Computed values

Within r2SCAN+rVV10 with HSE06 band edges, ZnPS3/gallium(II) sulfide bilayer is found to have a ΔEc (top layer relative to the bottom layer) of 0.213 eV.
CoSi on 3C-SiC(001) was studied in r2SCAN, where its interface energy per unit area equals 1.71 J m⁻².
an orthorhombic cesium peroxide (011)/cubic SiGe(110) junction was studied in r2SCAN+rVV10, where its work of separation equals 0.44 J m⁻², its shortest nearest-neighbour distance across the interface equals 3.76 Å and its interfacial dipole energy equals -3.30 eV.
the VPd3/cadmium selenide (0001) interface was studied in r2SCAN, where its interface energy per unit area equals 0.73 J m⁻².
a film of gold(111) on boron nitride (110) (zinc blende type) was studied in r2SCAN+rVV10 (remark: this method failed its lab check), where its work of separation equals 0.57 J m⁻², its metal–substrate work of adhesion Wa (not exceeding 2σ_metal) equals 0.57 J m⁻² and its Young contact angle θY equals 122 deg. Measurements on Au on BN (cubic) find a work of adhesion of 0.189 J/m² (polycrystal, liquid metal, high pressure high temperature contact, from solidified droplets, wetting angle).
Within r2SCAN+rVV10 with HSE06 band edges, R-3c Al2O3(0001) on Fm-3m PbTe(111) is found to have a ΔEv (film relative to the substrate) of -2.31 eV.
I-42m Zr3GeO8(001) on Im-3m Ta(100) was studied in r2SCAN+rVV10 (remark: this method missed its lab check), where its film's static dielectric constant along the surface normal equals 15.7.
Within r2SCAN+rVV10 with HSE06 band edges, the hexagonal yttrium disilicide (10-10)/cubic cadmium sulfide (110) interface (remark: this method failed a lab check: a barrier's change between two metals on one substrate) is found to have a barrier height ΦBn of 0.23 eV and a barrier height ΦBp of 1.88 eV.
a film of bismuth(0001) on scheelite-type lead tungstate (001) was studied in r2SCAN+rVV10 (remark: this method failed a lab check: a work of adhesion's change between two substrates), where its work of separation equals 0.32 J m⁻² and its metal–substrate work of adhesion Wa (not exceeding 2σ_metal) equals 0.32 J m⁻².
Within r2SCAN+rVV10, an orthorhombic yttrium monosilicide (010)/trigonal magnesium chloride (0001) junction is found to have a shortest nearest-neighbour distance across the interface of 3.11 Å and an interfacial dipole energy of 0.59 eV.
Within HSE06+SOC, the junction between Hg0.3125Cd0.6875S and cadmium sulfide on CdS(001) is found to have a ΔEc (second layer relative to the first layer) of 0.397 eV, a ΔEv (first layer relative to the second layer) of 0.237 eV, a calculated Eg(first layer) of 1.476 eV and a calculated Eg(second layer) of 2.109 eV.
InP/In0.25Al0.375Ga0.375As on InP(001) was studied in HSE06+SOC, where its ΔEc (second layer relative to the first layer) equals 0.153 eV, its ΔEv (first layer relative to the second layer) equals -0.352 eV, its calculated Eg(first layer) equals 1.384 eV and its calculated Eg(second layer) equals 1.185 eV.
Within r2SCAN+rVV10, an orthorhombic calcium orthogermanate (010)/orthorhombic calcium titanate (010) junction is found to have a work of separation of 1.63 J m⁻², a shortest nearest-neighbour distance across the interface of 1.89 Å and an interfacial dipole energy of -0.62 eV.
Within r2SCAN+rVV10, a hexagonal Ti2AlC(0001)/orthorhombic GeAsSe(001) junction is found to have a shortest nearest-neighbour distance across the interface of 2.45 Å and an interfacial dipole energy of -0.27 eV.
Within r2SCAN+rVV10, a monoclinic aluminum niobate (20-1)/trigonal lanthanum oxide (01-11) junction is found to have a work of separation of 0.88 J m⁻², a shortest nearest-neighbour distance across the interface of 2.00 Å and an interfacial dipole energy of 1.10 eV.
Within r2SCAN, the a-Al2O3/largely disordered Ir3Sr interface (remark: a learned potential made the glass; this method failed its lab check) is found to have an effective work function of 3.976 eV.